Simulation summary

1. LiZrNO (Pmmn, no. 59): GGA-PBEsol average volume per atom 11 Å³ per atom
2. K4Na2AsBi (P-6m2, no. 187): GGA-PBEsol average volume per atom 35 Å³ per atom
3. Ti5Co2 (C2/c, no. 15): GGA-PBEsol average volume per atom 15 Å³ per atom
4. AgAlSnO4 (I-4, no. 82): HSE calculated bandgap energy 1.0 eV
5. ScPd2Ga4 (R-3m, no. 166): GGA-PBEsol calculated bandgap energy 0.0 eV
6. Ta5W4Mo (P4/mmm, no. 123), ε_[110] = -1.5%, uniaxial: WC density of states within about 0.2 eV of the Fermi energy 0.678 states/eV per atom
7. Mg2CoAs2O8 (P-1): GGA-PBEsol highest spin moment of any atom 2.554 μB
8. ZnTaNi2 (P4/mmm, no. 123): GGA-PBEsol single-crystal elastic constant C33 233.4 GPa, single-crystal elastic constant C44 125.7 GPa, ν_H 0.336, polycrystalline longitudinal sound velocity 4.926 km/s, isotropic aggregate V_S 2.446 km/s, Debye temperature from elastic constants 350.5 K
9. CrIr7 (Fm-3m): GGA-PBEsol average volume per atom 14 Å³ per atom
10. In6PAs5 (C222, no. 21), +1% isotropic strain within the (100) plane: GGA-PBEsol average volume per atom 28 Å³ per atom
11. CI3F (Pnma, no. 62): mBEEF calculated bandgap energy 2.3 eV
12. In5N2Sb3 (Imm2), at 2 GPa: GGA-PBEsol average volume per atom 22 Å³ per atom
13. MnB4 (Immm), +1% biaxial strain in the (001) plane: PBEsol+DMFT largest lasting magnetic moment of any d shell in the paramagnetic regime 0.450 μB, largest instantaneous d-shell magnetic moment 1.804 μB, quasiparticle mass enhancement 1/Z 1.958
14. Ir2CoRuSi2 (P3m1, no. 156): PET-OMat-S (machine-learned potential) G_H 88.98 GPa, Hill Young's modulus E_H 236.5 GPa, single-crystal elastic constant C11 389.7 GPa, single-crystal elastic constant C12 223.8 GPa, single-crystal elastic constant C13 157.5 GPa, single-crystal elastic constant C33 275.9 GPa
15. Sc5GeTe4 (I4/m), +1.5% shear strain between [100] and [001]: r²SCAN density of states within about 0.2 eV of the Fermi energy 0.613 states/eV per atom, strain energy 0.516 meV per atom, σ_shear 0.441 GPa
16. C18H16N2O4 (P-1, no. 2): HSE06+D3 distance from carbon to the furthest atom in its first coordination sphere 1.474 angstrom
17. Hf2Zr2CrN5 (Immm), spins alternating (001) planes: HISS (remark: doubtful: it includes the strain energy of another functional's geometry) energy difference ΔE relative to the ferromagnetically initialised solution 14.13 meV per Cr atom
18. Co5Pd2Ni5 (C2/m): r²SCAN calculated bandgap energy 0.0 eV
19. CaSb (P63/mmc, no. 194): SG4 (remark: doubtful: the k-mesh, or the interpolation on it, may be too coarse) average volume per atom 32 Å³ per atom
20. CaCoNiGe2 (I-4m2, no. 119): HSE magnetization M 0.3 Bohr magnetons per atom
21. MoIrCo6 (P4/mmm, no. 123): r²SCAN (remark: doubtful) average volume per atom 12 Å³ per atom
22. Ba2YZrO6 (C2/m, no. 12): GGA-PBEsol enthalpy of formation -3.1 eV/atom
23. C4H4Cl2HgN2O (P21/c, no. 14), under an applied pressure of 6 GPa: r²SCAN+rVV10 effective mass of electrons 1.43 m₀
24. Sn2Ta2O7 (C2/m), +3% biaxial strain in the (001) plane, other dimensions held: HSE calculated min. direct gap 3.152 eV
25. PbHg4SeTe4 (Imm2, no. 44): HSE average volume per atom 36 Å³ per atom
26. GeSb2SeTe3 (Pm), -3% biaxial strain in the (001) plane: DFT-LDA calculated bandgap energy 0.0 eV
27. Fe2In3 (P-3m1, no. 164), +2% biaxial strain parallel to (0001), zero out-of-plane strain: PET-OMat-S (machine-learned potential) strain energy 7.850 meV per atom, mean in-plane stress (negative in compression) 3.085 GPa
28. WSe2 (P-6m2), +3.6% shear strain between [11-20] and [1-100]: mTASK (remark: doubtful) effective mass of electrons 0.46 m₀
29. YCr2AlO6 (R3, no. 146): WC highest spin moment of any atom 2.727 μB
30. Sr2LuAsO6 (C2/m, no. 12), with the lattice vectors of Sr2LuSbO6: GGA-PBEsol Debye temperature from elastic constants 422.8 K
31. Fe3CoMn2 (C2/m, no. 12): GGA-PBEsol (remark: doubtful) average volume per atom 10 Å³ per atom
32. V7Fe (I4/mmm): r²SCAN density 6.744 g/cc, mean nearest-neighbor separation 2.529 angstrom, length of lattice vector a 4.153 angstrom, unit-cell parameter c 11.78 angstrom, mean Fe-site bond distance (CN = 8) 2.525 angstrom